Calculated properties

According to harmonic transition-state theory on r2SCAN+rVV10//rev-vdW-DF2, the loss of one H atom from adsorbed CH3C(CH)C(CH2)CH3 to the Ru(10-15) surface, leaving CH3C(C)C(CH2)CH3* and H* (remark: the same calculation in rev-vdW-DF2 missed its lab check on barriers) has a log10(k_f/s⁻¹) at 200 °C of 11.6, a log10(k_f/s⁻¹) at 300 °C of 12.0, a log10(k_f/s⁻¹) at 400 °C of 12.2 and a log10 of the reverse reaction rate per site in s⁻¹ at unit coverages and 300 °C of 3.8.
According to harmonic transition-state theory on optB88-vdW//rev-vdW-DF2, the loss of one Br atom from adsorbed BHBr2 to the Mo(111) surface, leaving BHBr* and Br* (remark: the same calculation in rev-vdW-DF2 missed its lab check on barriers; a reactant or product has no intact minimum; further bonds break past the saddle) has a log10(k_f/s⁻¹) at 200 °C of 12.2, a log10(k_f/s⁻¹) at 300 °C of 12.3, a log10(k_f/s⁻¹) at 400 °C of 12.4 and a log10 of the reactive sticking coefficient at 300 °C of 0.0.